Crystal  Space group  Theory  Result
Y5P4Te  Immm  r²SCAN  number of electrons in occupied 4d states per Y atom 2.0; number of electrons in occupied 3p states per P atom 4.0; barycentre of the filled part of the P 3p band referenced to the Fermi energy -2.90 eV; number of electrons in occupied 5s states per Te atom 1.6; barycentre of the filled part of the Te 5s band referenced to the Fermi energy -12.59 eV; number of electrons in occupied 5p states per Te atom 4.5
CoFeSbO6  P-31c  r2SCAN+U  shortest Co–O bond length 1.87 Å; shortest Sb–O bond length 1.98 Å; shortest Fe–O bond length 2.05 Å
RhPd2Al3  P4/mmm  r²SCAN  reflectivity (450 nm) 26 %; reflectivity (550 nm) 47 %; reflectivity (633 nm) 62 %; reflectivity (650 nm) 64 %
Rb3CoO3  P63/m  r2SCAN+U  number of electrons in occupied 4p states per Rb atom 6.0; occupied Rb 4p band centre relative to the VBM -10.48 eV; number of electrons in occupied 3d states per Co atom 6.9; occupied Co 3d band centre relative to the VBM -4.26 eV; number of electrons in occupied 2p states per O atom 5.2; occupied O 2p band centre relative to the VBM -1.83 eV